r²SCAN+rVV10 predicts that R-3m Sb2Te3(0001) grown on Pnma GeS(100) has a work of separation of 0.327 J/m², a shortest distance across of 3.63 Å and an interface dipole of -0.0257 eV. r²SCAN+rVV10 predicts that Fm-3m TiC(100) grown on Fm-3m LaS(100) has a work of separation of 1.46 J/m², a shortest distance across of 2.63 Å and a contact potential of 2.57 eV. r²SCAN+rVV10 predicts that R-3m Ba3Nb2O8(01-12) grown on Pbam PbZrO3(100) has a work of separation of 1.05 J/m², a shortest distance across of 2.07 Å and an interface dipole of 0.368 eV. r²SCAN+rVV10 predicts that I4/mcm TlInSe2(100) grown on P6_3mc CdS(10-10) has a work of separation of 0.356 J/m², a shortest distance across of 2.72 Å and an interface dipole of -0.218 eV. r²SCAN+rVV10 predicts that Pnma Sr2Si(001) grown on Fm-3m KH(100), lattice match 2 has a work of separation of 0.366 J/m², a shortest distance across of 2.63 Å and an interface dipole of 2.04 eV. r²SCAN+rVV10 gives Fm-3m Ag(111) on P-3m1 CaMg2As2(0001), fit 2 (remark: this method failed a lab check: work of separation) a work of separation of 1.13 J/m². r²SCAN+rVV10 predicts that Pm-3m MgAg(100) grown on Fm-3m TiN(100) has a work of separation of 1.23 J/m², a shortest distance across of 2.44 Å and a contact potential of 1.41 eV. r²SCAN+rVV10 predicts that P63/mmc Zr3Al3C5(0001) on Fm-3m Al(111), fit 2 has a work of separation of 2.25 J/m², a shortest distance across of 2.69 Å and a contact potential of -0.715 eV. r²SCAN+rVV10 predicts that P-3m1 SrZn2As2(0001) grown on Fm-3m PbF2(111) has a work of separation of 0.885 J/m², a shortest distance across of 2.09 Å and an interface dipole of 0.820 eV. r²SCAN+rVV10 predicts that Pnnm FeAs2(010) grown on I4/m CsAgO(110) has a work of separation of 0.358 J/m², a shortest distance across of 3.24 Å and an interface dipole of 2.02 eV. r²SCAN+rVV10 predicts that P4/nmm PrOI(001) grown on P4mm BaTiO3(100) has a work of separation of 0.411 J/m², a shortest distance across of 3.15 Å and an interface dipole of -0.952 eV. r²SCAN+rVV10 predicts that R-3m Bi(01-12) grown on I4/mmm Li2CN2(101) (remark: this method failed a lab check: work of separation) has a work of separation of 0.318 J/m². r²SCAN+rVV10 predicts that P6/mmm LaZn5(10-10) grown on Fm-3m TiN(100), lattice match 2 has a work of separation of 1.33 J/m², a shortest distance across of 2.05 Å and a contact potential of 1.37 eV. r²SCAN+rVV10 predicts that R-3m RbLuS2(0001) grown on Pmn2_1 Ag3PS4(100) has a work of separation of 0.264 J/m², a shortest distance across of 3.24 Å and an interface dipole of -2.20 eV. r²SCAN+rVV10 predicts that Pm-3m ScAl3(111) grown on Pnma TiSi(110) has a work of separation of 2.33 J/m², a shortest distance across of 2.50 Å and a contact potential of 0.232 eV. r²SCAN+rVV10 predicts that Pnma GdScO3(100) grown on I-42d CuInS2(110) has a work of separation of 1.14 J/m², a shortest distance across of 2.06 Å and an interface dipole of -1.12 eV. r²SCAN+rVV10 gives Fm-3m BaTe(100) on F-43m LiAlSi(110) a work of separation of 0.435 J/m², a shortest distance across of 2.77 Å and an interface dipole of -0.836 eV. r²SCAN+rVV10 gives Pm-3m Ca3SnO(100) grown on Fm-3m LuN(100) a work of separation of 1.17 J/m², a shortest distance across of 2.19 Å and an interface dipole of -0.647 eV. r²SCAN+rVV10 predicts that Ibam SiSe2(110) on Cmc21 BaZnF4(010) has a work of separation of 0.219 J/m², a shortest distance across of 2.95 Å and an interface dipole of -0.245 eV. r²SCAN+rVV10 gives P2_1/c HfO2(11-1) grown on P-4m2 InGaSb2(100) [zincblende (110)] a work of separation of 0.440 J/m², a shortest distance across of 1.92 Å and an interface dipole of 0.101 eV. r²SCAN+rVV10 predicts that C2/m Al2O3(100) on F-43m CdTe(100) has a work of separation of 0.311 J/m², a shortest distance across of 2.56 Å and an interface dipole of -0.875 eV. r²SCAN+rVV10 gives Fm-3m SrSe(100) grown on P4mm BaTiO3(100) a work of separation of 0.708 J/m², a shortest distance across of 2.47 Å and an interface dipole of -0.483 eV. r²SCAN+rVV10 gives F-43m CdTe(110) on P4mm BaTiO3(110) a work of separation of 0.554 J/m², a shortest distance across of 2.18 Å and an interface dipole of 0.423 eV. r²SCAN+rVV10 predicts that I4_1/amd Mo2N(101) grown on Fm-3m SnTe(110) (remark: this method failed a lab check: work of separation) has a work of separation of 2.79 J/m². r²SCAN+rVV10 gives Fm-3m SrF2(111) grown on R-3m MgB9N(10-11) a work of separation of 1.29 J/m², a shortest distance across of 1.42 Å and an interface dipole of -1.41 eV. r²SCAN+rVV10 predicts that Fm-3m Al(110) grown on R3m NiS(11-20) has a work of separation of 2.24 J/m², a shortest distance across of 2.22 Å and a contact potential of -1.40 eV. r²SCAN+rVV10 predicts that P213 CoSi(111) on Fm-3m Na2Se(111) (remark: this method failed a lab check: work of separation) has a work of separation of 0.623 J/m². r²SCAN+rVV10 predicts that Fm-3m BaF2(111) grown on R-3m SnSb2Te4(0001), lattice match 2 has a work of separation of 0.220 J/m², a shortest distance across of 3.11 Å and an interface dipole of 0.0605 eV. r²SCAN+rVV10 predicts that P6_3/mmc Ti2AlN(0001) grown on P-6m2 ZrTe(11-20) has a work of separation of 3.00 J/m², a shortest distance across of 2.68 Å and a contact potential of 1.23 eV. r²SCAN+rVV10 gives I4/mmm Sr2TiO4(110) on I-42d CuInS2(101) a work of separation of 1.15 J/m², a shortest distance across of 2.10 Å and an interface dipole of -1.60 eV. r²SCAN+rVV10 gives Pm-3m NiAl(110) on P4/nmm ThOTe(001) (remark: this method failed a lab check: work of separation) a work of separation of 0.569 J/m². r²SCAN+rVV10 predicts that Pa-3 PdSb2(110) grown on Pm-3m NdHg(110) has a work of separation of 2.24 J/m², a shortest distance across of 2.93 Å and a contact potential of 0.997 eV.